Calculated properties

| Crystal | System | Method | Remark | Activation barrier from the adsorbed reactant [eV] |
|---|---|---|---|---|
| cleavage of Si2H6* into SiH3SiH2* and H* on the (111) face of rhodium predosed with 2.5 Me-amd per square nanometre | 1.57 nm² cell, Me-amd: N,N'-dimethylacetamidinate | rev-vdW-DF2 | this method missed its lab check on clean surfaces' barriers; it may split as it lands; the saddle has no imaginary mode on a rigid slab; the saddle is mainly another motion than the bond's breaking; further bonds break past the saddle | 0.20 |
| reaction Ru(Me-amd)2(CO)2* → Ru(Me-amd)2(CO)* + CO* on Ru(10-15) precovered with 10.6 B per nm² | 1.69 nm² cell, Me-amd: N,N'-dimethylacetamidinate | RPBE//rev-vdW-DF2 | the surface itself rearranges; a bond is so stretched that an adsorbate may be little more than its pieces; the barrier may be far too high, as the path may not begin at the reactant's lowest pose; the saddle has no imaginary mode on a rigid slab; the search may have missed a lower arrangement of the layer | 0.52 |
| reaction AlH(CH3)2* → AlH(CH3)* + CH3* on Al/Ni-terminated NiAl(110) precovered with 3.0 Me-amd per nm² | 1.64 nm² cell, Me-amd: N,N'-dimethylacetamidinate | RPBE//rev-vdW-DF2 | the barrier may be too high, as the path starts above the reactants' lowest state; the layer rearranges into a higher form than its reference, and a lower one may exist; the reactant is unbound in this method, so this means little | 0.40 |
| SiBrI* scission to SiBr* + I* on Si-terminated ZrSi2 (021) (axis convention c < a < b) | - | r²SCAN+rVV10//rev-vdW-DF2 | the same calculation in rev-vdW-DF2 missed its lab check | 0.19 |
| reaction IrCp(CO)2* → Ir(CO)2* + (Cp)* on Ir(100) | - | rev-vdW-DF2 | this method missed its lab check; an adsorbate's ring lies on the surface, and has nearly left its metal; it probably has a faster way to split | 0.73 |
| the reaction MoCp2Cl2* → MoCpCl2* + (Cp)* on Mo(110) precovered with 1.7 (Cp) per nm² | 1.75 nm² cell | optB88-vdW//rev-vdW-DF2 | the same calculation in rev-vdW-DF2 missed its lab check on clean surfaces' barriers; an adsorbed state may be short-lived; the path may rise further; only an estimate, as no saddle converged | 0.59 |
| loss of one H atom from adsorbed CCHCHCHCCHCHC to the Pt(111) surface, leaving CCHCHCCCHCHC* and H* | - | r²SCAN+rVV10//rev-vdW-DF2 | the same calculation in rev-vdW-DF2 missed its lab check | 0.85 |